Task: estimate the rVV10 result for I6 Sn2 V1 [C2/m] (remark: doubtful).
Answer: electron effective mass m* 1.42 m_0

Task: estimate the r2SCAN result for Ca1 I3 P1 Zn2 [Pm] (remark: doubtful).
Answer: electron effective mass m* 0.44 m_0

Q: What does AM05 give for Br1 F2 Na1 [P63/mmc]?
A: The electron effective mass m* is 0.86 m_0.

Task: estimate the PBEsol result for Ge1 K1 Sb1 [P63mc] (remark: doubtful: the gap is so narrow that the bands may be inverted).
Answer: electron effective mass m* 0.07 m_0

Q: What does r2SCAN give for ordered ZnS0.25Te0.75 [Cm]?
A: The electron effective mass m* is 0.15 m_0.

Q: What does PBEsol give for KBeP [P-6m2]?
A: The electron effective mass m* is 0.50 m_0.

Task: estimate the LDA result for Al4 Cd1 Sb4 Te1 [R3m] (remark: doubtful).
Answer: electron effective mass m* 0.32 m_0

Task: estimate the optB88-vdW result for Ba2 Hf1 O1 S3 [Immm].
Answer: electron effective mass m* 0.58 m_0

Task: estimate the LDA result for K2PtO2 [Cmc21] (remark: doubtful).
Answer: electron effective mass m* 1.73 m_0

Task: estimate the PBEsol result for Cd1 In4 P4 Se1 [R3m].
Answer: electron effective mass m* 0.04 m_0

Q: What does r2SCAN give for As3 Ga3 In2 P2 [R3m]?
A: The electron effective mass m* is 0.05 m_0.

Q: What does MS1 give for K1 Sc1 Te2 [R-3m]?
A: The electron effective mass m* is 0.67 m_0.

Q: What does TASK give for Al1 Na1 S2 [P-3m1]?
A: The electron effective mass m* is 0.46 m_0.

Task: estimate the PBEsol result for C1 Ga2 S1 [P-4m2] (remark: doubtful: the gap is so narrow that the bands may be inverted).
Answer: electron effective mass m* 0.26 m_0

Task: estimate the mBJ result for Ag1 Hg1 Li1 Si1 Te4 [I-4].
Answer: electron effective mass m* 0.17 m_0

Q: What does PBEsol give for ordered Ge0.1Si0.9 [I-4] (remark: doubtful)?
A: The electron effective mass m* is 0.26 m_0.

Q: What does PBEsol give for Al1 Ga1 In1 P3 [Imm2] (remark: doubtful)?
A: The electron effective mass m* is 0.17 m_0.

Q: What does PBEsol+D3(BJ) give for SrPbF6 [R-3]?
A: The electron effective mass m* is 0.66 m_0.

Q: What does EV93 give for Br1 Cl2 Cs3 I3 K3 [Cm]?
A: The electron effective mass m* is 0.42 m_0.

Q: What does GAM give for RbK3S2 [P-4m2]?
A: The electron effective mass m* is 0.36 m_0.

Task: estimate the r2SCAN+D4 result for Bi1 Cl1 S2 Sr1 [C2/m].
Answer: electron effective mass m* 0.40 m_0

Task: estimate the PBEsol result for calcium indate (CaIn2O4) [P21/m].
Answer: electron effective mass m* 0.31 m_0

Task: estimate the PBEsol result for Cl6 Cs1 Ga1 In1 K1 [R3].
Answer: electron effective mass m* 0.38 m_0

Q: What does TASK give for Ga1 In2 N6 Sc3 [P-3m1]?
A: The electron effective mass m* is 0.67 m_0.

Task: estimate the r2SCAN+rVV10 result for Ag1 Cl6 Na1 Pt1 [P312] (remark: doubtful).
Answer: electron effective mass m* 1.61 m_0

Q: What does r2SCAN give for aluminum vanadate (AlVO4) [P2/c]?
A: The electron effective mass m* is 2.01 m_0.

Task: estimate the r2SCAN result for Hg1 Mg3 Se3 Te1 [Amm2].
Answer: electron effective mass m* 0.15 m_0

Q: What does MGGAC give for I3 Na1 Sn1 [Cmc21]?
A: The electron effective mass m* is 0.59 m_0.

Task: estimate the HSE06 result for Cd1 Ga4 Sb4 Se1 [R3m].
Answer: electron effective mass m* 0.04 m_0

Q: What does PBEsol give for Au1 Li2 Na1 O1 [P4/mmm]?
A: The electron effective mass m* is 0.28 m_0.

Q: What does r2SCAN give for PbCdSSe [P63mc]?
A: The electron effective mass m* is 0.50 m_0.

Q: What does HISS give for B4CO4 [I-4]?
A: The electron effective mass m* is 0.52 m_0.